formula, symmetry, case, theory, result
tetragonal Li2WS4, P-42m, -, "full matrix elements in PBEsol, on HSE06's bands", electron mobility from full matrix elements 35 cm²/(V s)
monoclinic Al5As3Se3, Cm, carriers: both, "full matrix elements in PBEsol, on HSE06's bands", electron mobility from full matrix elements 200 cm²/(V s); hole mobility from full matrix elements 9 cm²/(V s)